crystal	space group	theory	remark	formation energy referenced to the Pnma phases of Sb2S3 and Bi2S3 [meV per atom]
Bi7SbS12	No. 6	MS1	doubtful: it includes the strain energy of another functional's geometry	1.378
BiSb7S12	No. 6	PBEsol+D3(BJ)	doubtful: it includes the strain energy of another functional's geometry	1.016